Crystal  Space group  Case  Theory  Remark  Computed band gap E$_{g}$ [eV]
Ti4Ag3  I4/mmm  (110) surface, 10.2 Å film  PBEsol  -  0.0
Cs$_{2}$PbCl$_{2}$At$_{2}$  I4/mmm, tetragonal  (100) facet, 5.7-Å-thick slab  HSEsol  -  3.7
calcium hafnium oxide (Ca$_{2}$HfO$_{4}$)  Pbam, orthorhombic  (100) facet, 11.4-Å-thick slab  HISS  -  4.3
Ta-Mo compound Ta$_{3}$Mo  P4/nmm, tetragonal  (101) facet, 9.4-Å-thick slab  HSE12s  -  0.0
K$_{4}$AsP$_{3}$H$_{4}$  P1, triclinic  -  r²SCAN50  -  4.8
FeSeO4  Pmn21  (100) surface, 11.9 Å film  HSE12  not the ground state; doubtful: the cell isn't fully relaxed  3.8
palladium selenide (Pd$_{3}$Se)  Cmcm, orthorhombic  (100) facet, 11.5-Å-thick slab  HISS  -  0.0
Y6BS5  C2/m  -  HISS  -  0.0